MEAM (force field) gives Ni2Co2Fe (space group R-3m) a B0 of 197 GPa.
r2SCAN+SOC predicts that the (10-10) surface of Hf6AlAs2 (space group P-62m) (12.5 Å film) has a N(E) within ~0.2 eV of EF of 0.798 states/eV per atom.
optPBE-vdW predicts that Pb3SSeTe (space group P21/m) has a computed largest spacing between adjacent energy levels near the Fermi level of 0.820 eV and a computed occupied-unoccupied gap of 0.820 eV.
PBEsol gives the (100) surface of BaPd2SnSb (space group P4/nmm) (9.3 Å film) a workfunction of 3.9 eV.